Simulation summary

We ran ωB97M(2)//PBE0-D3(BJ) on the gas-phase reaction TeH(iBu) → TeH2 + Me2C=CH2 (remark: not checked against measurements) and found that its reaction enthalpy change, ΔH_rxn (298 K) is 77.5 kJ/mol. When the gas-phase reaction CH3CH2OH → C2H4 + H2O is calculated with r2SCAN-D4//PBE0-D3(BJ) (remark: not checked against measurements), the molar enthalpy of reaction at 298 K is 58.4 kJ/mol. When the gas-phase reaction SiMe2Cl2 + NH3 → SiMeCl2(NH2) + CH4 is calculated with r2SCAN-D4//PBE0-D3(BJ), the reaction enthalpy change, ΔH_rxn (298 K) is -59.7 kJ/mol. When the gas-phase reaction SiF3(NiPr2) → SiHF3 + iPrN=CMe2 is calculated with PBE0-D3(BJ) (remark: not checked against measurements), the reaction enthalpy change, ΔH_rxn (298 K) is 148.2 kJ/mol and the reaction entropy at a temperature of 298 K and a pressure of 1 bar is 184 J/(mol K). When the gas-phase reaction Nb(CH3O)5 → Nb(CH3O)3(HCHO) + CH3OH is calculated with optB88-vdW//PBE0-D3(BJ) (remark: not checked against measurements), the molar enthalpy of reaction at 298 K is 165.5 kJ/mol. When the gas-phase reaction Al(MeCp)I2 → AlI2 + MeCp is calculated with ωB97M-V//PBE0-D3(BJ) (remark: not checked against measurements), the molar enthalpy of reaction at 298 K is 326.8 kJ/mol. When the formation of CoH(tmeda)Cl and BH2Cl from Co(tmeda)Cl2 and BH3 by gas-phase ligand exchange (tmeda: tetramethylethylenediamine) is calculated with r2SCAN-D4//ωB97X-D3(BJ) (remark: not checked against measurements), the enthalpy change from reactants to products at 298 K is 76.7 kJ/mol. When the gas-phase reaction SiCl(CH3)3 → SiCl(CH2)(CH3)2 + H is calculated with r2SCAN+rVV10//PBE0-D3(BJ) (remark: not checked against measurements), the molar enthalpy of reaction at 298 K is 406.8 kJ/mol.